First-principles data

DFT (LDA) predicts that MgY2GaO (P4/mmm) has a density of states within about 0.2 eV of the Fermi energy of 0.602 states/eV per atom.
MVS predicts that tetragonal InMgN (P4/nmm) has a density of states within about 0.2 eV of the Fermi energy of 0.505 states/eV per atom.
PET-OMat-S (machine-learned potential) predicts that Ca4AuCu3 (Pmm2) has a Hill-averaged shear modulus G$_H$ of 19.14 GPa, a modulus of elasticity (Hill average) of 49.50 GPa, a Hill-averaged Poisson ratio of 0.293, a longitudinal wave velocity of the polycrystalline aggregate of 3.738 km/s, an aggregate shear-wave velocity V$_S$ of 2.022 km/s and a Debye temperature from elastic constants of 232.0 K.
r²SCAN+D3(BJ) gives Nb2Re2S5Te3 (P3m1) (-2% biaxial strain in the (0001) plane) an average volume per atom of 20.1 Å³/atom.
DFT-PBEsol gives orthorhombic PbSi$_5$ (Fmm2) (at 2 GPa) a density of states within about 0.4 eV of the Fermi energy of 0.131 states/eV per atom.
CHGNet 0.3.0 (machine-learned potential) predicts that cubic Ti$_6$Sc$_2$N (Fm$\bar{3}$m) (-1.5% uniaxial strain parallel to [001]) has an average volume per atom of 17.0 Å³/atom.
r²SCAN+rVV10 predicts that CAuClSe (Cmcm) (-1.5% biaxial strain in the (010) plane) has a calculated smallest direct gap of 2.231 eV.
HSE06+D3(BJ) gives triclinic C$_{20}$H$_{17}$N$_3$O$_3$ (P1) (at 1 GPa) a calculated smallest direct gap of 4.095 eV.
DFT-r2SCAN predicts that tetragonal Li$_4$Sc$_3$ (I4/mmm) has an average volume per atom of 21.5 Å³/atom.
AM05 gives RbKMg$_2$BiSb (#39) a calculated smallest direct gap of 0.806 eV.
DFT-HSE06 predicts that tetragonal Ni$_4$VS$_4$ (I$\bar{4}$2m) has a calculated bandgap of 0.00 eV.
DFT-r2SCAN gives Sr2FePtO6 (R-3) (on the lattice of Ca2FePtO6) a net magnetic moment μ of 0.50 μB per atom.